Computed values

We ran r²SCAN+rVV10 on the reaction C8H17S* → C8H17* + S* at a full inhibitor layer of 1-octanethiol (bound by OctSH → C8H17S* + ½ H2; 6.1 per nm²) on clean tungsten (110) surface (1.48 nm² supercell) and found that its Bader charge of the reacting W atom at the transition state is 0.20 e, its Bader charge of the reacting C atom at the transition state is -0.19 e and its Bader charge of the reacting S atom at the transition state is -0.86 e.